## LaPd2O4 (space group I41/a)
r2SCAN results
remark: the magnetic order is undecided
largest atomic moment: 0.13 μB
magnetisation: 0.06 T
size of the spin polarisation at Fermi level: 28 %
lead of parallel spins over the best other order: 4 meV per magnetic atom

## RuP (space group Pnma)
r2SCAN results
largest atomic moment: 0.26 μB
magnetisation: 0.00 T
size of the spin polarisation at Fermi level: 0.00 %
lead of parallel spins over the best other order: -8 meV per magnetic atom